DFT results

compound  symmetry  case  experiment  method  result
MgAg2  Immm, orthorhombic  -  -  LDA  average volume per atom 16.6 Å³/atom
Ni2AuSn(110) surface  Fm-3m, cubic  film thickness 8.6 Å  -  SevenNet-0 (machine-learned potential)  E_surf 0.86 J/m^2
Cu  Fm-3m  (111) surface, 16.5 Å film  Cu (Fm-3m): mean surface energy = 1.67 J/m² (solid-vapour, used for boundary data at 1065 C)  EAM (force field)  E_surf 1.18 J/m^2
Cu2Sb-type dimanganese arsenide(001) surface  -  film thickness 6.3 Å  -  PBEsol  net magnetic moment μ 1.84 Bohr magnetons per atom